Formula & Symmetry & System & Theory & Remark & Result & experimental value \\
\hline
Bi2Sb2S3TeSe2 & Cm & - & DFT-r2SCAN & - & hole effective mass (harmonic mean over directions) 0.283 m_0 & - \\
NaLiNb$_2$O$_6$ & R3, #146 & substitutional fluorine impurity at the oxygen site ($\mathrm{F_{O}}$) (3-fold site), 1 in 24 & SevenNet-0 (machine-learned potential) & - & substitution energy -0.77 eV & - \\
InGaSe$_2$ & P4/mmm, #123 & - & PBEsol+D3(BJ) & - & electronic density of states near the Fermi level (within about 0.2 eV) 0.388 states/eV per atom; Fermi-surface average of v$_F$ 8.418 10⁵ m/s & - \\
HgIn$_2$(1 0 0) & I4/mmm, #139 & 6.8 Å film & DFT-PBEsol & - & electronic density of states near the Fermi level (within about 0.2 eV) 0.515 states/eV per atom & - \\
Li$_2$TaSbO$_6$(11$\bar{2}$0) & R$\bar{3}$, #148 & 10.4 Å film & DFT-PBE & - & mean nearest-neighbour (NN) spacing 1.942 Å; vertical distance between the film's topmost and bottommost nuclei 9.712 Å; shortest nearest-neighbor distance 1.799 Å & - \\
GeHfO$_4$(0 1 0) & P2$_1$/m, #11 & 5.8 Å film & DFT-PBEsol & - & computed bandgap 4.39 eV & - \\
TaSiC$_2$ & P6$_3$mc, #186 & substitutional gallium impurity at the silicon site ($\mathrm{Ga_{Si}}$), 1 in 8 & DFT-r2SCAN & - & electronic density of states near the Fermi level (within about 0.4 eV) 0.291 states/eV per atom & - \\
Bi2SSeTe & R3m, No. 160 & 2D sheet, 3 layers & optB88-vdW & doubtful & EA 4.51 eV & - \\
SnPbSSe & - & 2D form & DFT (LDA) & - & IP 4.49 eV & - \\
TiCo$_2$Mn & Fm$\bar{3}$m, #225 & neutral cobalt-on-manganese antisite ($\mathrm{Co_{Mn}}$), 32-atom cell & DFT (LDA) & - & near-E$_F$ spin polarization -2.36 %; largest atomic spin magnetic moment 2.799 μB & - \\
FeCoB(1 1 0) & Fmmm, #69 & 5.3 Å film & DFT-PBEsol & - & mean nearest-neighbour (NN) spacing 2.031 Å; vertical distance between the film's topmost and bottommost nuclei 4.650 Å; shortest nearest-neighbor distance 1.966 Å & - \\
MgCd$_2$Zn$_3$O$_6$ & - & (10$\bar{1}$0)-oriented film, about 10 Å thick ({11-20} on the underlying hexagonal axes), with Ge for the outermost Cd & DFT-r2SCAN & - & EA 4.27 eV & - \\
In$_4$Sb$_3$P & P$\bar{4}$3m, #215 & substitutional zinc impurity at the indium site ($\mathrm{Zn_{In}}$), 6.25% Zn & DFT-PBE & - & computed energy gap between occupied and unoccupied states 0.000 eV & - \\
Sn$_2$GeSiO$_8$ & Cmm2, #35 & neutral oxygen monovacancy ($\mathrm{V_{O}}$) (site 2 of 4), 24-atom cell, from the pure elements & PBE+D3 & doubtful: it includes the strain energy of another functional's geometry & defect formation enthalpy ΔH$_f$ 3.51 eV & - \\
Ga$_3$AlP$_3$As & R3m, #160 & neutral gallium monovacancy ($\mathrm{V_{Ga}}$) (site 3 of 3), 32-atom cell & DFT-PBE & doubtful & net spin magnetic moment per cell 0.988 μB & - \\
Al5InP2As3Sb & Cm & - & DFT-PBE & doubtful & effective mass of electrons 0.33 m_0 & - \\
HfVO4 & Pmc21 & - & DFT-PBEsol & - & density 4.680 g cm⁻³; mean nearest-neighbour (NN) spacing 1.865 Å; lattice parameter a 3.845 Å; b 9.148 Å; length of lattice vector c 5.920 Å; mean interatomic distance between hafnium and its 5 nearest neighbouring atoms 2.002 Å & - \\
cobalt metastannate (CoSnO$_3$) & R32, #155 & - & rigid-ion Morse (force field) & - & volume 11.4 Å³ per atom & - \\
Cu$_3$ZrZn$_2$ & P$\bar{3}$m1, #164 & - & DFT-PBEsol & doubtful: the cell and its end members may not have kept one structure & energy relative to the composition-weighted average of CuZr and CuZn in their Pm$\bar{3}$m forms -25.94 meV atom⁻¹ & - \\
Ti$_2$GeO$_6$ & C2, #5 & - & DFT-PBE & doubtful & hole effective mass (harmonic mean over directions) 2.748 m_0 & - \\
W$_4$Cr(0001) & R$\bar{3}$m, #166 & 9.0 Å film & DFT-PBE & - & surface energy γ 3.72 J m⁻² & - \\
KAgIn$_2$Se$_4$ & I$\bar{4}$, #82 & - & DFT-r2SCAN & - & effective mass of electrons 0.15 m_0 & - \\
Ta$_2$NbC$_3$(0 1 0) & Immm, #71 & 4.4 Å film & DFT-PBE & doubtful: it includes the strain energy of another functional's geometry & surface energy γ 1.69 J m⁻² & - \\
Ru$_3$Ag(1 1 0) & P4/mmm, #123 & 3.8 Å film & DFT-PBEsol & - & work function Φ 4.94 eV & - \\
PtS2 & P-3m1 & Cl substituting for S, under -0.8% of biaxial strain in the (0001) plane, 1 in 18 & PBE+D3(BJ) & doubtful & substitution energy 0.72 eV & - \\
Rb$_4$PbCl$_6$ & R$\bar{3}$c, #167 & - & DFT-PBE & - & density 3.229 g cm⁻³; mean nearest-neighbour (NN) spacing 3.088 Å; lattice parameter a 13.01 Å; length of lattice vector c 16.03 Å; mean interatomic distance between rubidium and its 6 nearest neighbouring atoms 3.435 Å & - \\
Sc$_2$AlRu & P4/mmm, #123 & - & DFT-PBE & - & bulk modulus 110 GPa & - \\
PbMg$_2$IBr$_5$ & Pm, #6 & - & PBE+D3(BJ) & - & computed bandgap 2.76 eV & - \\
zirconium titanate (ZrTiO$_4$) & I$\bar{4}$m2, #119 & - & DFT (LDA) & - & lattice parameter a 3.860 Å; length of lattice vector c 10.07 Å; density 4.493 g cm⁻³; mean nearest-neighbour (NN) spacing 1.965 Å; shortest nearest-neighbor distance 1.950 Å & ZrTiO4 (orthorhombic, Pbcn): density = 5.15 g/cm³ (theoretical density from unit cell) \\
gold (Au) & - & (0 0 1) face, 4.1 Å film & DFT-PBE & - & electronic density of states near the Fermi level (within about 0.2 eV) 0.303 states/eV per atom & - \\
ThNiIn(10$\bar{1}$0) & P$\bar{6}$2m, #189 & 18.8 Å film & DFT-r2SCAN & - & surface energy γ 1.48 J m⁻² & - \\
Sn5Si3Ge2 & R3m & - & PET-OMat-S (machine-learned potential) & - & volume 28.8 Å³ per atom & - \\